PET-OMat-S (machine-learned potential) gives WCu5 (C2/m) (remark: without LO-TO splitting) an ω_max(Γ) of 256 1/cm.
OFR2 gives AgNi2In (P63/mmc) (on the lattice of MgNi2In) (remark: doubtful: the average over energy may be far from the value at the Fermi level itself, and can even change the other way) an electronic DOS in a window of about ±0.2 eV centered on the Fermi energy of 0.645 states/eV per atom.
r2SCANh predicts that GdSiO (C2/m, No. 12) (+2% [11-20] uniaxial strain) has a magnetization M of 0.00 Bohr magnetons per atom.
r2SCAN+D3(BJ)-ATM gives Al7NAs6 (R3, No. 146) a formation energy per atom of -0.66 eV/atom.
r2SCAN meta-GGA gives YAuAg (Cmcm, No. 63) an electronic DOS in a window of about ±0.2 eV centered on the Fermi energy of 0.559 states/eV per atom, a direction-averaged Drude plasma frequency of 4.498 eV and a (ρλ)_avg over directions of 14.85 10⁻¹⁶ Ω m².
GGA-PBEsol predicts that CaSc2Ru (P4/mmm, No. 123) has an elastic stiffness c44 of 23.55 GPa, a Poisson's ratio (Voigt–Reuss–Hill average) of 0.282, a speed of sound (longitudinal, polycrystalline) of 4.848 km/s, a shear sound speed (polycrystalline) of 2.671 km/s and a θ_D from the mean sound velocity of 310.8 K.
r2SCAN meta-GGA gives YAlCO (P63mc) a hole effective mass (harmonic mean over directions) of 0.626 m₀.
DFT-LDA gives In3AlAs2Sb2 (Pmm2, No. 25) (+1% [010] uniaxial strain) an average volume per atom of 29.3 Å^3/atom.
HSE06 hybrid DFT predicts that In4AlN2Sb3 (R3m, No. 160) has a formation energy per atom of 0.17 eV/atom.
SevenNet-l3i5 (machine-learned potential) predicts that Cr4AlInB4 (C2/m, No. 12) has a Hill-averaged shear modulus G_H of 86.45 GPa, an isotropic Young's modulus in the Voigt–Reuss–Hill (VRH) scheme of 225.2 GPa, a maximum zone-centre phonon frequency ω_max of the modelled cell of 966.3 1/cm, a mixing enthalpy with respect to Cmmm Cr2AlB2 and Cmmm Cr2InB2 of 34.41 meV/atom, a Poisson's ratio (Voigt–Reuss–Hill average) of 0.302 and a speed of sound (longitudinal, polycrystalline) of 6.957 km/s.
GGA-PBEsol predicts that YGaF6 (Fm-3m, No. 225) (+1% biaxial strain parallel to (001)) has a lowest ω_opt(Γ) (< 0 if imaginary) of 37.14 1/cm, a direction-averaged optical dielectric constant of 2.069, an orientationally averaged refractive index in the long-wavelength limit of 1.438 and a linear birefringence (e-ray index minus o-ray index) of -0.002.
rVV10 predicts that CdAt2 (P4_2/nmc, No. 137) has an elastic stiffness c13 of 14.06 GPa, an elastic stiffness c33 of 19.94 GPa, an elastic stiffness c44 of 8.09 GPa and a Poisson's ratio (Voigt–Reuss–Hill average) of 0.346.
r2SCAN+D3(BJ) predicts that Ti2Sn3S7Se3 (P3m1, No. 156) (-1.5% [11-20] uniaxial strain) (remark: without LO-TO splitting) has an ω_max(Γ) of 377 1/cm.
PET-MAD-S 1.6 (machine-learned potential) gives Cs2FeCdC6N6 (Fm-3m, No. 225) an average volume per atom of 19.2 Å^3/atom.
PBEsol+DMFT predicts that CrWN2 (Pmm2, No. 25) has a largest long-lived d-shell local moment in the paramagnetic state of 0.707 μB, a maximum short-time (τ = 0) d-shell moment of 2.073 μB and a quasiparticle mass enhancement 1/Z of 1.543.
PET-OMAD-S (machine-learned potential) predicts that SrCa3S4 (P4/mmm) has a lowest ω_opt(Γ) (< 0 if imaginary) of 71.46 1/cm.